DFT results

Q: What does r2SCAN meta-GGA give for a (221)-oriented Ga6Ra5O14 surface (space group #36) (remark: perhaps lowered by a distortion)?
A: The surface energy γ is 0.8 J/m^2.